DFT results

| crystal | case | functional | minimum bond length from adsorbed-species carbon to surface rhodium [Å] | minimum bond length from adsorbed-species oxygen to surface rhodium [Å] | C–H bond length in the adsorbate [Å] | C–O bond length in the adsorbate [Å] |
|---|---|---|---|---|---|---|
| HCO adsorbed on PF3-precovered Rh(111) with 3.0 PF3 per nm² | periodic surface cell of 1.01 square nanometres | rev-vdW-DF2 | 2.08 | 2.07 | 1.11 | 1.29 |